{"formula": "P4/mmm Ba2Nb5O9(001) on P63/mmc Al5C3N(0001)", "xc": "r2SCAN+rVV10", "remark": "this method failed a lab check: work of separation", "interfacial work of separation [J/m^2]": 1.35}